Simulation summary

When monoclinic WTeSe(100) (C2/m, #12) is calculated with r²SCAN+rVV10, the surface formation energy is 0.17 J/m2.

We ran r2SCAN on monoclinic Mo$_{4}$GaSi$_{7}$ (Pm, #6) (slab: large) (remark: −1.09 eV on another face) and found that its H$_{2}$O adsorption energy (r2SCAN) is -0.85 eV.

When triclinic Ga$_{7}$TcSi$_{7}$O$_{24}$(PO$_{4}$) (P1, #1) is calculated with r2SCAN (remark: the magnetic order is undecided), the magnetic moment is 0.11 μB/atom.

When the (2$\bar{1}$$\bar{1}$3) surface of rhombohedral copper(I) hexafluoroarsenate (CuAsF$_{6}$) (R$\bar{3}$, #148) (slab: large) is calculated with RPBE (remark: relaxed again to an a axis 10% longer than its try's), the ΔE_OOH* (RPBE) is 4.12 eV.

We ran r²SCAN+rVV10 on monoclinic AsP$_{3}$ (P2$_{1}$/m, #11) and found that its crystallographic density D$_{x}$ is 3.37 g/cm^3, its E$_{hull}$ (compound itself excluded from the hull) is 30 meV per atom and its cohesive energy is 3.40 eV per atom.

We ran r2SCAN on orthorhombic TlAg$_{31}$S$_{16}$(013) (Imm2, #44) and found that its surface formation energy is 0.31 J/m2.

When tetragonal WSi$_{2}$O$_{7}$ (P42$_{1}$2, #90) is calculated with r2SCAN, the crystallographic density D$_{x}$ is 3.89 g/cm^3, the E$_{hull}$ (compound itself excluded from the hull) is 42 meV per atom and the cohesive energy is 6.41 eV per atom.

When trigonal Ti$_{2}$Au$_{2}$C (P$\bar{3}$m1, #164) is calculated with r2SCAN, the volume per atom is 14.7 A^3/atom.

When orthorhombic Cu$_{2}$Fe$_{2}$Mo$_{3}$O$_{12}$ (Pbcn, #60) is calculated with r²SCAN+U, the maximum local moment m$_{max}$ is 3.42 μB, the net magnetization is 0.00 T and the energy of the lowest non-ferromagnetic order relative to the ferromagnetic state is -2 meV per magnetic atom.

When cubic tin(IV) oxide (Pa$\bar{3}$, #205) is calculated with HSE06, the magnetic moment is 0.00 μB/atom.

We ran r²SCAN+rVV10 on monoclinic In$_{31}$Bi$_{29}$O(001) (Cm, #8) and found that its surface formation energy is 0.30 J/m2.

When H$_\text{i}$ in cubic Sc$_{6}$Cu$_{16}$Al$_{7}$ (Fm$\bar{3}$m, #225) is calculated with r2SCAN, the H binding energy (one added atom) is 1.09 eV, the relaxation volume Ω$_{rel}$ of an interstitial hydrogen atom is -3.1 Å³ and the ΔM$_{tot}$ of the cell on adding one H atom is -1 μB.